RPBE//rev-vdW-DF2 gives the reaction Mo(N(CH3)2)4(NH)* → Mo(N(CH3)2)3(NH)* + N(CH3)2* on Mo/N-terminated β-Mo2N(001) (remark: this method puts whole depositions too far uphill) a reaction energy relative to isolated adsorbed species, without coadsorbate interactions of -1.31 eV.
RPBE//r2SCAN+rVV10 gives the reaction O(surface) + 2 HBr(g) → 2 Br(surface) + H2O(g) on initially bare amorphous InGaZnO4, after replacing 6.0 O per nm² by 2 Br each (1.16 nm² cell) (remark: not checked against measurements; a rebuilt layer, which a real surface needn't reach; one patch of a glass that a learned potential made) a mean ΔE$_{rxn}$ from zero up to this coverage of -1.75 eV and a mean differential reaction energy over the coverage step from 3.4 per nm² to this coverage of -1.74 eV.
r2SCAN+rVV10 gives the reaction Ge2H6(g) → GeH3* + GeH3* (dissociative adsorption) at the two atoms of one dimer (bare Si and bare Si) on otherwise Br-passivated Si(001)-2×1 surface (2.36 nm² supercell) a length of the shorter of the two newly formed Ge–Si bonds in the product of 2.40 Å and a r(Ge-Si) of the longer of the two newly formed bonds in the final state of 2.40 Å.
RPBE//rev-vdW-DF2 gives the reaction SiClF* → SiCl* + F* on Si-terminated C54-TiSi2(111) (remark: not checked against measurements) a reaction energy relative to isolated adsorbed species, without coadsorbate interactions of 0.26 eV.
LAK + Boltzmann transport with a constant mean free path gives LaRh2Si2 in I4/mmm (r2SCAN structure) (remark: the same calculation in r2SCAN missed its lab check; a component's sign depends on the scattering that is assumed) a 295 K ordinary Hall coeff. (low field, B along a, − for electrons, + for holes) of 3.23 ×10⁻¹⁰ m³/C, a low-field ordinary Hall coefficient R$_H$ at 295 K for B ∥ c of -4.43 ×10⁻¹⁰ m³/C and a directional mean of the ordinary Hall coefficient for ω$_{cτ}$ ≪ 1 at 295 K (R$_H$ < 0 for electrons) of 0.675 ×10⁻¹⁰ m³/C.
r²SCAN predicts that a Zn atom (bonded to 4 O; to 5 O without the defect; 2.28 Å from the defect) at an O vacancy holding two H (charge +2; as one H on metal and a hydroxyl; the missing O was bonded to 3 In and 1 Zn; nearest metals Zn at 1.9 Å, In at 2.2 Å, In at 2.2 Å, In at 2.7 Å and Zn at 3.3 Å) in a-InZnO (In:Zn = 1:1) (remark: not checked against measurements; a learned potential made the glass; the structure isn't a minimum in HSE06; without the cell's charged background, about 0.2 eV higher per unit of positive charge; with the core hole its sign may differ) has an initial-state Zn 1s core-level binding energy shift relative to the Zn average in the defect-free film of 0.12 eV and an initial-state Zn 1s core-level shift (CLS) from the same atom's binding energy in the pristine structure of 0.40 eV.
DD-RSH-CAM predicts that the point defect Sb$_{\mathrm{Se}}$ in alpha-As$_2$Se$_3$ (4e site, 2-fold As coordination, ⟨d⟩ = 2.45 Å) (remark: a charge may not be stable; a further charge may be stable; this method missed its lab check) has a q$_{max}$ (stable charge states) of 3 e.
r2SCAN-D4//ωB97X-D3(BJ) gives gaseous MoFCl (name: chlorofluoromolybdenum) (remark: not checked against measurements; an electronic state is unsure) an ionisation energy (vertical) of 8.83 eV.
PBE0-D3(BJ)/SMD//B3LYP-D4 gives Si–N bond cleavage by aqueous HF$_2$⁻ in the silicon nitride cluster model Si(NH$_2$)(OH)$_2$-NHSiH$_3$ (1 M etchant, 3 more waters treated explicitly, associative channel) (remark: this method missed its lab check; in ωB97M-V/SMD it lies below a neighboring minimum, so is no barrier from that side) a relative free energy of the second transition structure (H transfer) at 25 °C, with the sum of the isolated reactants set to zero of 22.2 kJ/mol and a free energy of the H-transfer transition state TS3 relative to the isolated reactants at 25 °C of 20.4 kJ/mol.
rev-vdW-DF2//r2SCAN+rVV10 predicts that SiH(NMe2)3 adsorbed on chlorinated monoclinic HfO2(-111), with 2.3 terminal Cl and 6.9 bridging Cl per nm² (molecularly adsorbed at 0.76 per nm²) (remark: not checked against measurements) has an E$_{ad}$ (negative values indicate attraction to the surface) of -0.58 eV.
scalar-relativistic ωB97M-V gives a neutral Rh atom interacting with a neutral Pd atom in vacuum (CM-frame energies, classical scattering off the repulsive wall of the lowest electronic state found) (remark: not checked against measurements) a momentum-transfer cross section at 100 eV of 4.76 Å², a momentum-transfer cross section at 300 eV of 3.10 Å², a momentum-transfer cross section at 1000 eV of 1.82 Å² and a momentum-transfer cross section at 3000 eV of 1.00 Å².
ωB97M-V without VV10//ωB97X-D3(BJ) gives gaseous WS (name: tungsten monosulfide) (remark: not checked against measurements; a ground state's spin is unsure) an orientationally averaged static electronic polarizability of 13.8 Å³.